Simulation summary

Crystal; Case; Functional; Remark; Result
H₂O₂ + GeH₂(OH)(GeH₃) → H₂O + GeH₂(OOH)(GeH₃) (in water); undissociated molecules at 1 mol/L in pure water, no explicit solvent; DLPNO-CCSD(T)/CBS//B3LYP-D4 plus ωB97M-V/SMD solvation; checked against only a few measurements; ΔG of reaction (25 °C) 4.1 kJ mol⁻¹
reaction producing Sc(OH)₂(NH₂)(H₂O) plus ScCl(OH)₂(H₂O) from Sc(OH)₂(NHSc(OH)₂(H₂O))(H₂O) and HCl in aqueous medium; undissociated molecules at 1 mol/L in pure water, no explicit solvent; r²SCAN-D4/SMD//B3LYP-D4; checked against only a few measurements; ΔG of reaction (25 °C) -116.6 kJ mol⁻¹
CH₃COOH + Sn(OH)₂(CH₃)(OSn(OH)₂(CH₃)) → Sn(OH)₂(CH₃)(OC(O)(CH₃)) + Sn(OH)₃(CH₃) (aqueous phase); undissociated molecules at 1 mol/L in pure water, no explicit solvent; LC-ωPBE-D3(BJ)/SMD//B3LYP-D4; checked against only a few measurements; ΔG of reaction (25 °C) -18.2 kJ mol⁻¹
the aqueous reaction Si(NH2)3(CH2SiH3) + H2O → SiH3(CH3) + Si(OH)(NH2)3; undissociated molecules at 1 mol/L in pure water, no explicit solvent; ωB97M-V/SMD//B3LYP-D4; checked against only a few measurements; "ΔG of reaction (25 °C) -101.9 kJ mol⁻¹; E_el(products) − E_el(reactants) -88.7 kJ mol⁻¹"
H₂O + GeH(SiH₃)₃ → GeH(OH)(SiH₃)₂ + SiH₄ (in water); undissociated molecules at 1 mol/L in pure water, no explicit solvent; LC-ωPBE-D3(BJ)/SMD//B3LYP-D4; checked against only a few measurements; ΔG of reaction (25 °C) 16.8 kJ mol⁻¹
the aqueous reaction HCl + Ti(OH)3(OTiF3) → TiF3Cl + Ti(OH)4; undissociated molecules at 1 mol/L in pure water, no explicit solvent; DLPNO-CCSD(T)/CBS//B3LYP-D4 plus ωB97M-V/SMD solvation; checked against only a few measurements; ΔG of reaction (25 °C) 20.5 kJ mol⁻¹
aqueous reaction SiF3(N(SiH3)2) + H2SO4 → SiF3(OS(O)2(OH)) + SiH3(NHSiH3); undissociated molecules at 1 mol/L in pure water, no explicit solvent; r²SCAN-D4/SMD//B3LYP-D4; checked against only a few measurements; ΔG of reaction (25 °C) 6.9 kJ mol⁻¹
H₂O + SiH(SiH₃)₂(SiH₂OH) → SiH₂(OH)₂ + SiH₂(SiH₃)₂ (in water); undissociated molecules at 1 mol/L in pure water, no explicit solvent; ωB97M-V/SMD//B3LYP-D4; checked against only a few measurements; "ΔG of reaction (25 °C) -109.7 kJ mol⁻¹; E_el(products) − E_el(reactants) -91.9 kJ mol⁻¹"
HCl + Zr(OH)₃(NH₂) → NH₃ + ZrCl(OH)₃ (in water); undissociated molecules at 1 mol/L in pure water, no explicit solvent; ωB97M-V/SMD//B3LYP-D4; checked against only a few measurements; "ΔG of reaction (25 °C) -107.2 kJ mol⁻¹; E_el(products) − E_el(reactants) -101.1 kJ mol⁻¹"
the aqueous reaction HCl + As(OH)2(OAs(OH)2) → AsCl(OH)2 + As(OH)3; undissociated molecules at 1 mol/L in pure water, no explicit solvent; r²SCAN-D4/SMD//B3LYP-D4; checked against only a few measurements; ΔG of reaction (25 °C) -43.4 kJ mol⁻¹
the aqueous reaction HF + H8O6Si4 (SMILES O[Si]1(O)O[SiH2]O[SiH2]O[SiH2]O1) → SiF(OH)2(OSiH2OSiH2OSiH2OH); undissociated molecules at 1 mol/L in pure water, no explicit solvent; DLPNO-CCSD(T)/CBS//B3LYP-D4 plus ωB97M-V/SMD solvation; "checked against only a few measurements; the continuum hydrates HF too weakly"; ΔG of reaction (25 °C) -1.9 kJ mol⁻¹
HOCl + SiH₂(GeH₃)₂ → HCl + SiH₂(GeH₃)(OGeH₃) (in water); undissociated molecules at 1 mol/L in pure water, no explicit solvent; ωB97M-V/C-PCM//B3LYP-D4; checked against only a few measurements; ΔG of reaction (25 °C) -333.4 kJ mol⁻¹
aqueous reaction CH3C(O)OOH + H15FSi10 (SMILES F[SiH]1[SiH]2[SiH2][SiH]3[SiH2][SiH]([SiH2]2)[SiH2][SiH]1[SiH2]3) → CH3COOH + H15FOSi10 (SMILES F[SiH]1O[SiH]2[SiH2][SiH]3[SiH2][SiH]([SiH2]2)[SiH2][SiH]1[SiH2]3); undissociated molecules at 1 mol/L in pure water, no explicit solvent; r²SCAN-D4/SMD//B3LYP-D4; checked against only a few measurements; ΔG of reaction (25 °C) -483.5 kJ mol⁻¹
the aqueous reaction Si(CH3)(OSiH3)3 + HCl → SiCl(CH3)(OSiH3)2 + SiH3(OH); undissociated molecules at 1 mol/L in pure water, no explicit solvent; ωB97M-V/SMD//B3LYP-D4; checked against only a few measurements; "ΔG of reaction (25 °C) 8.7 kJ mol⁻¹; E_el(products) − E_el(reactants) 12.7 kJ mol⁻¹"
process HBr + W(O)₂(OH)(OW(O)₂(OH)) → W(O)₂Br(OH) + W(O)₂(OH)₂ in the aqueous phase; undissociated molecules at 1 mol/L in pure water, no explicit solvent; DLPNO-CCSD(T)/CBS//B3LYP-D4 plus ωB97M-V/SMD solvation; checked against only a few measurements; ΔG of reaction (25 °C) -0.4 kJ mol⁻¹
the aqueous reaction HCl + [In(OH)3(NH2)]⁻ → NH3 + [InCl(OH)3]⁻; undissociated molecules at 1 mol/L in pure water, no explicit solvent; ωB97M-V/C-PCM//B3LYP-D4; checked against only a few measurements; ΔG of reaction (25 °C) -147.1 kJ mol⁻¹